optB86b-vdW predicts that monolayer H-MoTe2 on a polar monolayer of α-In2Se3 (2×2 on √3×√3 cells, rotated by 30°, the polar layer strained to fit, the polar layer's dipole away from H-MoTe2, which lies on its sixfold side) (remark: not checked against measurements; rough, as the gap is nearly or fully closed) has a valence band edge of H-MoTe2 relative to the vacuum below the polar layer of -4.400 eV, a conduction band offset (H-MoTe2's edge minus the polar layer's) of 1.186 eV and a conduction band edge of H-MoTe2 relative to the vacuum below the polar layer of -3.239 eV.